Calculated properties

Zn$_2$GeO$_4$ [I$\bar{4}$2d], neutral Zn monovacancy, cell size N$_{atoms}$ = 28 by DFT-PBEsol → mean outward NN displacement Δr around the defect 0.072 Å, maximum host-atom displacement Δr$_{max}$ 0.108 Å
Pb$_3$SnO$_4$ [Pm], isolated sheet, 1 monolayer by DFT (LDA) → cleavage energy 0.32 J/m^2
ScY$_2$AlO$_6$ [P$\bar{6}$m2] by HSEsol → calculated lowest direct band-gap energy E$_{dir}$ 4.806 eV
ordered Sn$_{0.125}$Ge$_{0.25}$Si$_{0.625}$ [R3m], substitutional In on the Sn site, substituted fraction x = 1/4 by DFT-PBE (remark: doubtful: the moment doesn't fit the electron count, so bands are partly filled on this k-mesh) → net spin magnetization integrated over the cell 0.538 μ_B, largest local magnetic moment (spin contribution) 0.039 μ_B
WNb$_3$ [Pmmm], -0.8% biaxial epitaxial strain on (100), i.e. {110} referred to the cubic parent cell by DFT-PBE → N(E) within ~0.4 eV of E$_F$ 1.021 states/eV per atom
RuFe$_2$(001) slab [Fmmm], 18.7-Å-thick slab by SevenNet-0 (machine-learned potential) → E$_{surf}$ 1.99 J/m^2
ordered Sc$_{0.5}$In$_{0.5}$N(001) slab [I4$_1$/amd], 9.1-Å-thick slab by DFT-PBEsol → electron affinity (EA) 3.66 eV
HfV2H4 [I41/a] by PET-MAD-S 1.6 (machine-learned potential) → cell volume per atom 7.9 Å^3/atom
BaTeS2 [P-421m], (100) surface, 3.6 Å film by DFT-PBE → VBM depth below vacuum 4.18 eV
ordered Ga$_{0.8}$Al$_{0.2}$P$_{0.2}$As$_{0.8}$(100) slab [Imm2], 6.0-Å-thick slab by MACE-MPA-0 (machine-learned potential) → E$_{surf}$ 0.63 J/m^2
TiRhCu$_2$Al$_8$ [P422], neutral O interstitial, cell size N$_{atoms}$ = 24 by DFT-PBE → N(E) within ~0.4 eV of E$_F$ 0.419 states/eV per atom
Hf$_3$ZnN [Cmcm], neutral Hf monovacancy (14-fold site), 30-atom supercell, referenced to the pure elements by DFT (LDA) (remark: doubtful: it includes the strain energy of another functional's geometry) → ΔE$_f$ 3.93 eV
Pd$_3$PtGe$_2$Si$_2$ [Pm] by DFT-PBE → formation energy from the elements -0.51 eV per atom
C49-TiSi$_2$(110) slab, 10.3-Å-thick slab by DFT-r2SCAN → WF 3.36 eV; vs measured: TiSi2 (Fddd): work function 3.95 eV
Bi$_4$Te$_2$Se [R$\bar{3}$m] by PBE+D3(BJ) → lattice parameter along the a axis 4.387 Å, c lattice constant 40.89 Å
IrTe2 [P-3m1], sheet, 2 layers by PBE+D3(BJ) → ⟨d$_{NN}$⟩ 2.660 Å, z$_{max}$ − z$_{min}$ of the atomic positions 8.172 Å, average layer-to-layer distance 5.346 Å